Computed values

4H-carborundum, fluorine substituting for carbon neighboring vanadium substituting for silicon, 4H polytype, charge +2, spin 1, on the hexagonal site of C and the quasi-cubic site of Si, about C1 symmetry, nucleus: V with 3 C at 1.99 to 2.03 Å and 1 F at 2.06 Å, part of the defect and with the most spin / DD-PBE0 on HSE06 geometries (remark: not checked against measurements) / CQ(⁵¹V): -5.98 MHz
monoclinic hafnium(IV) oxide, S(O)–S(O) pair, charge -1, spin 1/2, on the O site with 3 Hf at a mean 2.08 Å and the O site with 3 Hf at a mean 2.08 Å, about C1 symmetry, nucleus: O with 4 Hf at 2.11 to 2.26 Å, 2.11 Å from the atom with the most spin / PBEsol on HSE06 geometries / ¹⁷O hyperfine coupling (Axx + Ayy + Azz)/3: -2.01 MHz / ¹⁷O dipolar hyperfine coupling T (A∥ = a_iso + 2T): -5.54 MHz / nuclear quadrupole coupling constant of ¹⁷O: 0.43 MHz / site spin magnetisation (Voronoi-cell integration): 0.071 electrons